DFT results

compound, space group, system, method, net spin moment of the cell [μB], largest spin moment on one atom [μB]
monoclinic HfO2, P21/c, "N substituting for O (4-fold site), 6.25% N", DFT-r2SCAN, 1, 0.495
MnS, R-3m, "neutral vacant sulfur site (Va_S), 28-site supercell", DFT-PBE, 0.000, 3.974